Formula	System	Theory	Remark	Result
amorphous SiO2 surface at a coverage of 4.1 OH per nm²	C atom (in a molecule with no bond to the surface; bonded to H, O and C) of intact adsorbed MeCHO, at a coverage of 0.69/nm²	r2SCAN ΔSCF on r2SCAN+rVV10 geometries	not checked against measurements; one small patch, and a learned potential made the glass; the surface is metastable, as it has a lower form; at best metastable, as a reacted form is lower; less sure, as electrons probably drifted into a level that the hole pulls down	core-level C 1s binding-energy shift (relative to C bonded to H, O and C in gaseous MeCHO) 0.40 eV; final-state (screening) part of the C 1s shift (relative to C bonded to H, O and C in gaseous MeCHO) -1.04 eV
uncovered (111) face of iridium	C atom (in C10H8Ru; bonded to H, 2 C and Ru; C-C 1.42 to 1.43 Å, C-Ru 2.18 Å; one of 4 alike) of reacted RuCp2 (split into C10H8Ru (on Ir) and 2 × H (on Ir)), at a coverage of 0.98/nm²	PBEsol ΔSCF on r2SCAN+rVV10 geometries	not checked against measurements; other products may be lower; a charge-transfer final state, so the main line may lie higher	core-level C 1s binding-energy shift (relative to C bonded to H, 2 C and Ru in gaseous RuCp2, after adding the adsorbate-free surface's work function) 0.62 eV
Ru(0001)-(2×2) with 0.25 ML of O in hcp sites	C atom (bonded to H, 2 C and Ru, and to Ru of the surface) of intact adsorbed (benzene)(1,3-cyclohexadiene)ruthenium, at a coverage of 0.99/nm²	PBEsol ΔSCF on r2SCAN+rVV10 geometries	not checked against measurements	core-level C 1s binding-energy shift (relative to C bonded to H, 2 C and Ru in gaseous Ru(C6H6)(chd), 1.42, 1.43 and 2.13 Å from its heavy neighbours, after adding the adsorbate-free surface's work function) -0.11 eV
hydroxyl-covered (0001) face of alpha-Al2O3 bearing 15.3 bridged OH groups per square nanometre	C atom (in C8H11O2Si; bonded to 3 H and O; one of 2 alike) of the adsorbed product of the step O-H* + SiPh(OMe)3 → O-SiPh(OMe)2* + MeOH, at a coverage of 0.73/nm²	PBEsol ΔSCF on r2SCAN+rVV10 geometries	not checked against measurements; the product may have lower forms	core-level C 1s binding-energy shift (relative to C bonded to 3 H and O in gaseous SiPh(OMe)3) -1.01 eV
hydroxylated (-111) surface of monoclinic HfO2 with 2.3 terminal and 2.3 bridging OH groups per nm²	C atom (in C3H7Cl2Si; bonded to 3 H and C) of reacted Si(nPr)Cl3 (split into C3H7Cl2Si (on Hf and O) and Cl (on Hf)), at a coverage of 0.76/nm²	PBEsol ΔSCF on r2SCAN+rVV10 geometries	not checked against measurements; other products may be lower	core-level C 1s binding-energy shift (relative to C bonded to 3 H and C in gaseous Si(nPr)Cl3) -1.30 eV
amorphous InGaZnO4 surface at a coverage of 6.9 OH per nm²	C atom (in C2H6Si; bonded to 3 H and Si; C-Si 1.86 Å) of the adsorbed product of the step O-H* + O-SiMe2(NMe2)* → (O)2SiMe2* + HNMe2 (earlier: SiMe2(NMe2)2 binds at O-H and loses NMe2 as HNMe2), at a coverage of 0.86/nm²	HSE06 ΔSCF on r2SCAN+rVV10 geometries	not checked against measurements; one small patch, and a learned potential made the glass; the surface is metastable, as it has a lower form; the product may have lower forms	core-level C 1s binding-energy shift (relative to C bonded to 3 H and Si in gaseous SiMe2(NMe2)2) -0.76 eV
Si(111) with a full monolayer of H, one bound to each top Si atom	C atom (in C5H3F6O2; bonded to H, O and 2 C) of reacted hexafluoroacetylacetone (enol) (turned into C5H3F6O2 (with H from the slab, on Si)), at a coverage of 0.87/nm²	PBEsol ΔSCF on r2SCAN+rVV10 geometries	not checked against measurements; other products may be lower	core-level C 1s binding-energy shift (relative to C bonded to O and 2 C in gaseous Hhfac, 1.23, 1.43 and 1.54 Å from its heavy neighbours) -2.50 eV